First-principles data

We ran WC on rhombohedral AlScGa2O6 (R3) and found that its mixing energy relative to GaAlO3 and GaScO3 in the R3c structure is 12.79 meV atom⁻¹.